Simulation summary

tin monotelluride in Pnma, no. 62, +0.8% biaxial strain parallel to (100)
functional: rev-vdW-DF2
energy relative to the unstrained structure: 0.887 meV atom⁻¹
mean in-plane stress (negative in compression): 0.588 GPa

La₂Ni₃ in Cmce, no. 64, under uniaxial strain of +1% in the [001] direction
functional: MACE-MPA-0 (machine-learned potential)
energy relative to the unstrained structure: 0.217 meV atom⁻¹
σ_uniaxial (tensile > 0): 0.369 GPa

Ta6V2Au in Immm
functional: HSE06
near-Fermi-level density of states (DOS, window half-width ≈ 0.2 eV): 0.689 states/eV per atom

Ca₃PdGa₃Sn₂ in P-62m, no. 189
functional: PBEsol
remark: doubtful
near-Fermi-level density of states (DOS, window half-width ≈ 0.2 eV): 0.341 states/eV per atom

Ta₂CoB₂ in Immm, no. 71, using the Mo₂CoB₂ cell parameters
functional: LAK
near-Fermi-level density of states (DOS, window half-width ≈ 0.2 eV): 0.461 states/eV per atom

ordered Mg₀.₅Cd₀.₅S₀.₇₅Se₀.₂₅ in C2, no. 5
functional: r2SCAN
harmonic mean of the directional hole effective masses: 0.565 m₀
energy per atom referenced to the Amm2 atomic arrangement: 0.237 meV atom⁻¹

mercury(I) azide in P2₁/c, no. 14, at 2 GPa
functional: B1WC
calculated min. direct gap: 3.343 eV

TiSi₃NbC₅ in P3m1, no. 156, under uniaxial strain of +0.5% in the [0001] direction
functional: optB88-vdW
near-Fermi-level density of states (DOS, window half-width ≈ 0.2 eV): 0.311 states/eV per atom